With r2SCAN+U, we obtain for CaFe3O(PO4)3 [P21/m, #11] an other spins edge below the valence band top of 0.03 eV and an other spins edge above the conduction band bottom of 0.66 eV.